Task: estimate the r²SCAN result for Ga on Al's site next to Hf on Al's site in wurtzite AlN (P63mc) (in its lowest form at each charge) (remark: not checked against measurements).
Answer: Ω_rel for q = -1 with EF at the valence-band maximum 16.2 Å³, defect relaxation volume in charge state -1 at EF = E_CBM 9.5 Å³, gradient of formation energy against tensile biaxial strain, (001) plane, charge -1, p-type limit (EF at VBM) -409 meV/%, dE_f/dε for uniaxial stress ∥ [100] (ε > 0 in tension, q = -1, EF = E_VBM, min. over orientations) -160 meV/% and strain coefficient of the formation energy (tension positive) for uniaxial loading along [100] with free lateral relaxation, most positive over orientations, charge -1, Fermi level at EV -139 meV/%

Task: estimate the r²SCAN result for W on the Hf site next to Sc on the Hf site (W_Hf–Sc_Hf) in monoclinic hafnia (minimum-energy configuration at every charge state) (remark: not checked against measurements).
Answer: relaxation volume in charge state 0 -4.1 Å³

Task: estimate the HSE result for Sc on the Hf site next to Sc on the Hf site (Sc_Hf–Sc_Hf) in ordered Hf0.5Zr0.5O2 (Pc, no. 7) (atomically ordered alloy, global-minimum geometry for each charge state q) (remark: the pair may not be bound; not checked against measurements).
Answer: Ω_rel for q = -2 with EF at the valence-band maximum 2.1 Å³, defect relaxation volume in charge state -2 at EF = E_CBM -1.4 Å³, gradient of formation energy against tensile biaxial strain, (001) plane, charge -2, p-type limit (EF at VBM) -14 meV/% and slope of defect formation energy vs. tensile strain, uniaxial stress along [100], charge -2, Fermi level at the valence band edge 41 meV/%

Task: estimate the DD-r²SCAN result for a F interstitial next to S on the O site (F_i–S_O) in α-quartz silica (P3221, no. 154) (minimum-energy configuration at every charge state) (remark: not checked against measurements).
Answer: Ω_rel for q = +1 with EF at the valence-band maximum 24.7 Å³, defect relaxation volume in charge state +1 at EF = E_CBM 45.4 Å³, gradient of formation energy against tensile biaxial strain, (001) plane, charge +1, p-type limit (EF at VBM) -93 meV/%, dE_f/dε for uniaxial stress ∥ [100] (ε > 0 in tension, q = +1, EF = E_VBM, min. over orientations) -52 meV/% and strain coefficient of the formation energy (tension positive) for uniaxial loading along [100] with free lateral relaxation, most positive over orientations, charge +1, Fermi level at EV -18 meV/%